We ran r²SCAN+rVV10 on P4Ru3 (space group Pm) and found that its density is 7.19 g/cm3, its energy above the lowest-energy combination of other phases is 54 meV atom⁻¹, its atomization energy per atom is 5.51 eV/atom and its total DOS at the Fermi energy is 0.29 per eV per atom.
When Ge2Te (space group R-3m) is calculated with r²SCAN+rVV10, the density is 5.84 g/cm3, the energy above the lowest-energy combination of other phases is 93 meV atom⁻¹, the atomization energy per atom is 3.50 eV/atom and the total DOS at the Fermi energy is 0.33 per eV per atom.
We ran r²SCAN+U on MnO5Sr3 (space group P4cc) and found that its calculated band gap is 0.72 eV.
When Co3MnSi4Sm2 (space group P-4m2) is calculated with r²SCAN, the density is 6.95 g/cm3, the energy above the lowest-energy combination of other phases is 13 meV atom⁻¹ and the total DOS at the Fermi energy is 0.38 per eV per atom.